Computed values

| Compound | Space group | System | Theory | Result |
|---|---|---|---|---|
| Be₂SnSiAs₄ | P222₁ | interstitial H (Hᵢ) | the study of a defect in HSE06 (with r²SCAN+rVV10's lattice and size correction) | donor ionisation energy E_C − E_D calculated with HSE06 0.76 eV; acceptor transition level of the defect above the valence band maximum (HSE06) 0.61 eV; deepest defect level from the nearest band edge (HSE06) 0.61 eV; H⁺ interstitial formation energy at the valence band edge with respect to gas-phase H₂ (HSE06 hybrid functional) 1.46 eV |
| KRh₈Sb₅ | P4/mmm | - | DFT-r2SCAN | average volume per atom 20.2 Å³/atom |
| CaMg15O16 | Pmma | - | DFT-HSE06 | total magnetic moment per atom 0.00 μ_B/atom |
| YFe₁₁Si | Imm2 | - | DFT-r2SCAN | formation energy from the elements -0.08 eV/atom |
| La2SiO5 | P21/c | (10-1) surface, slab: large | the study of adsorption in HSE06 (starting from r²SCAN's structures) | HSE06 adsorption energy of OH 1.77 eV |
| Cs₄K₃Ge₁₃ | P3m1 | (101̄0) surface plane | DFT-r2SCAN | surface energy 0.12 J/m^2 |
| KBa₄C₁₂H₈ | P3m1 | - | r²SCAN+rVV10 | calculated VBM–CBM gap 0.00 eV |
| CsSn7Se14 | P-3 | - | r²SCAN+rVV10 | total magnetic moment per atom 0.00 μ_B/atom |
| YPd₄Cu₆Au₂ | Cm | (010) surface plane | DFT-r2SCAN | surface energy 1.52 J/m^2 |
| NaBeN | Cmce | - | DFT-r2SCAN | formation energy from the elements -0.75 eV/atom |
| Cu₄O₃(O₂) | P4̄m2 | (100) surface plane | DFT-PBEsol | surface energy 0.70 J/m^2 |
| Sc₃CuZn₂N | Imma | - | DFT-r2SCAN | formation energy from the elements -0.87 eV/atom |
| KLi₃Mg₄V₄Si₁₆O₄₈ | P1̄ | - | DFT-HSE06 | calculated direct gap E_g^dir 4.56 eV |
| Ba₂CuGaS₄ | I4̄ | - | DFT-HSE06 | average volume per atom 24.6 Å³/atom |
| Hf₈O₁₅F₂ | P1̄ | - | DFT-HSE06 | calculated VBM–CBM gap 5.76 eV |
| SrPd₄Al | P4/mmm | - | DFT-r2SCAN | formation energy from the elements -0.64 eV/atom |
| Zr₂₃O₄N₂₈ | P4̄3m | no spin | DFT-r2SCAN | average volume per atom 13.9 Å³/atom |
| NpNi₄As₂ | P4₂/mnm | - | DFT-r2SCAN | crystallographic density D_x 10.41 g/cm³; formation energy with respect to competing phases 14 meV per atom; atomization energy per atom 4.66 eV/atom; density of states at the Fermi level 0.74 per eV per atom |
| WNiPd | Pmmn | (032) surface plane, no spin | DFT-r2SCAN | surface energy 2.53 J/m^2 |
| Pr2Si2O7 | P-1 | - | DFT-HSE06 | formation energy from the elements -3.28 eV/atom |
| Mg₄NiO₅ | C2/c | - | DFT-r2SCAN | total magnetic moment per atom 0.00 μ_B/atom |
| Ba₂HfSnO₆ | Fm3̄m | - | DFT-HSE06 | calculated direct gap E_g^dir 5.96 eV; calculated E_g^SOC 5.95 eV |
| Er2MgNi2 | R-3 | - | DFT-r2SCAN | bulk elastic modulus 72 GPa |
| Ta₂WMo₂O₁₄ | P1 | - | DFT-HSE06 | calculated VBM–CBM gap 3.86 eV |
| D024 TiPd₃ | - | (0001) surface plane | DFT-r2SCAN | surface energy 1.72 J/m^2 |
| Zn11Fe4PtI32 | P1 | - | r²SCAN+rVV10 | total magnetic moment per atom 0.00 μ_B/atom |
| YAlO₃ | Ia3̄ | - | DFT-r2SCAN | shear modulus G 89 GPa; Young's modulus E 227 GPa |
| Zr3Zn3O | Fd-3m | - | DFT-r2SCAN | crystallographic density D_x 7.32 g/cm³; formation energy with respect to competing phases 14 meV per atom; atomization energy per atom 4.54 eV/atom; density of states at the Fermi level 0.60 per eV per atom |
| SrMgHf₂O₆ | P4₂/nmc | - | DFT-r2SCAN | shear modulus G 106 GPa; Young's modulus E 267 GPa |
| LiBa2BiSe | P63/mmc | - | DFT-r2SCAN | formation energy from the elements -1.56 eV/atom |
| Co2Ni9 | Cmcm | - | DFT-r2SCAN | crystallographic density D_x 9.19 g/cm³; formation energy with respect to competing phases 36 meV per atom; atomization energy per atom 4.64 eV/atom; density of states at the Fermi level 0.99 per eV per atom |
| La₂HS | R3̄m | - | a learned potential, on a structure that the potential relaxed and DFT didn't | MLIP-relaxed volume (no DFT relaxation) 21.97 Å³/atom; MLIP formation energy (MLIP-relaxed structure, no DFT relaxation) -1.340 eV/atom; machine-learned force field energy above the hull of competing phases (MLFF-optimised geometry, not optimised by DFT) 137 meV per atom |